Calculated properties

DFT (PBEsol) run on cesium dichloroiodide [R-3m, #166] finished: computed E_gap = 2.12 eV
DFT (LDA) run on cubic perovskite YAlO3 [Pm-3m] finished: computed E_gap = 2.72 eV
hybrid DFT (HSE06) run on In2GaPAs2 [P3m1] finished: computed E_gap = 0.71 eV
DFT (PBEsol) run on RhThSi3 [I4mm, #107] finished: computed E_gap = 0.00 eV [expt.: band gap = 0 eV (tI10, a metal, no gap)]